Calculated properties

PET-MAD-S 1.6+D3(BJ) (machine-learned potential) predicts that BrSe2 [C2/m] (at the lattice parameters of Se2Cl) has a lowest optical phonon at the zone centre (negative if imaginary) of 44.96 cm⁻¹.